[PBEsol + transition-state theory with r2SCAN vibrations] IrAl [Pm-3m, No. 221], Al_Ir-V_Ir pair (remark: the same calculation in r2SCAN missed its lab check on diffusion in compounds): log10(D_defect / cm² s⁻¹) at 300 °C = -35.6
[rev-vdW-DF2] SiMe2Cl2 adsorbed on bare Ir(111), coverage 0.98 × 10¹⁴ cm⁻², molecular state (remark: the same calculation in r2SCAN+rVV10 missed its lab check; at best metastable, as a reacted form is lower in r2SCAN+rVV10): electronic adsorption energy ΔE_ads, exothermic negative = -0.55 eV
[RPBE//rev-vdW-DF2] decomposition of chemisorbed or physisorbed C2H6 to surface-bound C2H5 and H on Al/Sc-terminated Al3Sc(111) (remark: the reactant is unbound in this method, so this means little): activation barrier relative to the adsorbed reactant = 1.62 eV
[ωB97X-D3(BJ)] gaseous RhCp(SMe2), name: (cyclopentadienyl)(dimethyl sulfide)rhodium (remark: a ground state's spin is unsure): ZPVE = 4.407 eV
[r2SCAN meta-GGA] ZnInGaO4 [R3m, No. 160], Au at the Zn position (Au_Zn): closest gold–oxygen distance, charge state -1 = 1.98 angstrom, Au off-site displacement, q = -1 = 0.82 angstrom
[ωB97M-V/C-PCM//B3LYP-D4] Si-Si oxidation in the Si(SiH3)F2-SiH3 silicon cluster model by Br2(aq), one-step oxidation pathway at c_etchant = 1 M, model with 3 additional explicit H₂O (remark: this method missed its lab check; the change with temperature is unreliable): log10 of the per-bond transition state theory rate in s⁻¹ at 80 °C in 1 M etchant = -0.3
[r2SCAN+rVV10] Fe/GaSe monolayer with one upper-face Se monovacancy (one Fe atom, no substrate) (remark: this method missed its lab check): E_ads at the most favorable site, referenced to the isolated atom, positive for binding = 4.53 eV, transition-state energy for penetration relative to the free atom = -1.90 eV, energy of the Fe atom at its global minimum site, bulk Fe as reference = 0.35 eV, formation energy of the pass-through transition state, referenced to bulk Fe = 2.99 eV, energy at the global minimum site vs. adatom on the pristine sheet = -3.80 eV, energy at the through-sheet saddle point with respect to an adatom on the defect-free sheet = -1.17 eV
[ωB97X-D3(BJ)] gas-phase reaction Al(CH3CH(CH3)O)(CH3)2 + Si(OCH3)(OSiH3)3 → Al(OSi(OSiH3)3)(CH3)2 + CH3CH(CH3)OCH3, second reactant: a molecular model of a methoxy group; surface modeled: silica (remark: the new group bends back onto the metal, which a surface may not allow): molar reaction entropy ΔrS at T = 298 K and p = 1 bar = -48.8 J/(mol K), ΔZPE_rxn = 4.6 kJ mol⁻¹
[r2SCAN+rVV10] periodic (111) heterostructure of alternating SrTiO3 and CaTiO3 perovskite layers, stacking: 1/3 cation planes, applied stress: none, space group: P21 (remark: not checked against measurements): average Sr–ligand bond length = 2.631 angstrom, shortest bond distance involving strontium = 2.452 angstrom, effective number of neighbours coordinating strontium = 9.7, maximum strontium offset with respect to its site in the ideal structure = 0.10 angstrom, average Ca–ligand bond length = 2.498 angstrom, shortest bond distance involving calcium = 2.335 angstrom
[r2SCAN+rVV10] free-standing SnO2(101) thin film (rutile, P42/mnm, 7 cation layers), adsorbate-free (remark: not checked against measurements): mean nearest-neighbor cation–anion distance in cation layer 1 from the surface (two-face average) = 2.042 angstrom, mean nearest-neighbor cation–anion distance in cation layer 2 from the surface (two-face average) = 2.061 angstrom, mean nearest-neighbor cation–anion distance in cation layer 3 from the surface (two-face average) = 2.062 angstrom, mean nearest-neighbor cation–anion distance in cation layer 4 from the surface (two-face average) = 2.061 angstrom
[B2GP-PLYP-D3(BJ)//ωB97X-D3(BJ)] gas-phase dissociation TaF5(NMe3) → TaF5 + NMe3 (remark: not checked against measurements): BDE(0 K) = 1.55 eV
[r2SCAN meta-GGA] amorphous In-Ga-Zn oxide (In:Ga:Zn = 5:1:3), In atom (bonded to 5 O; to 6 O without the defect; 2.56 Å from the defect) at an O vacancy holding two H (charge +2; as one H on metal and a hydroxyl; the missing O was bonded to 3 In and 1 Zn; nearest metals In at 2.1 Å, In at 2.1 Å, In at 2.6 Å, Zn at 2.7 Å and In at 3.6 Å) (remark: not checked against measurements; a learned potential made the glass; includes a lasting rearrangement of the glass; without the cell's charged background, about 0.2 eV higher per unit of positive charge; with the core hole its sign may differ): initial-state In 1s core-level binding energy shift relative to the In average in the defect-free film = 0.04 eV, initial-state In 1s core-level binding energy shift relative to the same atom in the defect-free structure = 0.44 eV